Computed values

We ran LDA on tetragonal HfO2 (remark: doubtful) and found that its birefringence (extraordinary less ordinary index) is -0.095.
We ran PBEsol on CsNiCl3-type CsCdBr3 (remark: doubtful) and found that its birefringence (extraordinary less ordinary index) is 0.044.
When Cu4OS (P-43m) is calculated with PBEsol, the birefringence (extraordinary less ordinary index) is 0.000.
When ZnTe is calculated with PBEsol, the birefringence (extraordinary less ordinary index) is 0.000.